hexagonal NiSb(10-10) on a cubic InAs(110) substrate by r2SCAN+rVV10 (remark: this method failed a lab check: work of separation) => ideal work of separation 0.716 J/m^2
Sn(100) on In2O3(0001) (corundum structure) by r2SCAN+rVV10 (remark: this method failed a lab check: a work of adhesion's change between two substrates) => ideal work of separation 1.26 J/m^2, work of adhesion W_ad (at most 2γ_metal) 1.19 J/m^2
cubic CdS(110) on a tetragonal ScVO4(101) substrate by r2SCAN+rVV10 => ideal work of separation 0.519 J/m^2, shortest nearest-neighbor distance across the interface 2.31 Å, interfacial dipole 1.06 eV
rhombohedral CrGeTe3(0001) on a tetragonal BaTe2(101) substrate by r2SCAN+rVV10 => ideal work of separation 0.421 J/m^2, shortest nearest-neighbor distance across the interface 3.17 Å, interfacial dipole 0.761 eV
perovskite NdScO3(001) on a cubic BaSnO3(110) substrate by r2SCAN+rVV10 => ideal work of separation 3.19 J/m^2, shortest nearest-neighbor distance across the interface 2.07 Å, interfacial dipole -0.485 eV
TiSi2(010) (Cmcm) on an emplectite BiCuS2(100) substrate by r2SCAN+rVV10 (remark: this method failed a lab check: work of separation) => ideal work of separation 2.13 J/m^2
tetragonal PrSF(001) on an orthorhombic BaTiO3(100) substrate by r2SCAN+rVV10 => ideal work of separation 1.06 J/m^2, shortest nearest-neighbor distance across the interface 2.54 Å, interfacial dipole -0.276 eV
anti-Ruddlesden-Popper Ca4P2O(001) on a zircon-type HfSiO4(110) substrate by r2SCAN+rVV10 => ideal work of separation 0.663 J/m^2, shortest nearest-neighbor distance across the interface 2.29 Å, interfacial dipole -0.960 eV
cubic SrCl2(111) on an antifluorite Mg2Si(110) substrate, coincidence cell 2 by r2SCAN+rVV10 => ideal work of separation 0.750 J/m^2, shortest nearest-neighbor distance across the interface 2.45 Å, interfacial dipole -0.557 eV
Fm-3m CsF(100) on Fd-3m Ge(100), fit 4 by r2SCAN+rVV10 => ideal work of separation 0.424 J/m^2, shortest nearest-neighbor distance across the interface 1.89 Å, interfacial dipole -2.21 eV
orthorhombic Rb2S3(100) on an orthorhombic Ta3N5(001) substrate by r2SCAN+rVV10 => ideal work of separation 0.752 J/m^2, shortest nearest-neighbor distance across the interface 2.48 Å, interfacial dipole 0.600 eV
cubic CdS(111)A on a hexagonal Li3P(0001) substrate by r2SCAN+rVV10 => ideal work of separation 1.30 J/m^2, shortest nearest-neighbor distance across the interface 2.46 Å, interfacial dipole 1.14 eV
hexagonal GaN(11-20) on a rhombohedral MgTiO3(01-12) substrate by r2SCAN+rVV10 => ideal work of separation 2.61 J/m^2, shortest nearest-neighbor distance across the interface 1.89 Å, interfacial dipole 0.701 eV
orthorhombic Ba2ZnBi2(010) on a monoclinic TaON(100) substrate by r2SCAN+rVV10 => ideal work of separation 1.06 J/m^2, shortest nearest-neighbor distance across the interface 2.57 Å, interfacial dipole -1.98 eV
cubic Fe(100) on a cubic HfPdSn(100) substrate by r2SCAN+rVV10 (remark: this method failed a lab check: work of separation) => ideal work of separation 2.42 J/m^2
4H SiC(10-10) on P63/mmc BaAgSb(10-10) by r2SCAN+rVV10 => ideal work of separation 0.920 J/m^2, shortest nearest-neighbor distance across the interface 2.30 Å, interfacial dipole 0.711 eV
cubic NaF(100) on a tetragonal SnO2(110) substrate, coincidence cell 2 by r2SCAN+rVV10 => ideal work of separation 1.01 J/m^2, shortest nearest-neighbor distance across the interface 2.11 Å, interfacial dipole -3.78 eV
orthorhombic YSi(001) on an orthorhombic Ca3VN3(001) substrate by r2SCAN+rVV10 (remark: this method failed a lab check: work of separation) => ideal work of separation 1.42 J/m^2
tetragonal CoGa3(111) on a hexagonal Cd(0001) substrate by r2SCAN+rVV10 => ideal work of separation 1.40 J/m^2, shortest nearest-neighbor distance across the interface 2.75 Å, contact potential difference (CPD) 0.696 eV
cubic Ca(111) on a bcc Mo(111) substrate by r2SCAN+rVV10 => ideal work of separation 2.27 J/m^2, shortest nearest-neighbor distance across the interface 2.84 Å, contact potential difference (CPD) -0.793 eV
Ruddlesden-Popper Ca3Ti2O7(100) on a tetragonal SrO2(001) substrate by r2SCAN+rVV10 => ideal work of separation 0.562 J/m^2, shortest nearest-neighbor distance across the interface 2.46 Å, interfacial dipole -0.241 eV
cubic Ni3Ge(110) on a tetragonal Ba2ZrO4(001) substrate by r2SCAN+rVV10 (remark: this method failed a lab check: work of separation) => ideal work of separation 1.58 J/m^2
hexagonal Nb2AlC(0001) on a columbite CaNb2O6(010) substrate by r2SCAN+rVV10 (remark: this method failed a lab check: work of separation) => ideal work of separation 2.61 J/m^2
tetragonal AgAuF4(110) on an orthorhombic ZrGeTe4(010) substrate by r2SCAN+rVV10 => ideal work of separation 0.440 J/m^2, shortest nearest-neighbor distance across the interface 2.69 Å, interfacial dipole 0.591 eV